Ti3WRu3Co (space group P4mm) was studied in MS-B86bl, where its electronic DOS in a window of about ±0.2 eV centered on the Fermi energy equals 0.388 states/eV per atom, its spin polarization near the Fermi level equals 14.20 % and its maximum spin magnetic moment on a single atom equals 1.648 μB.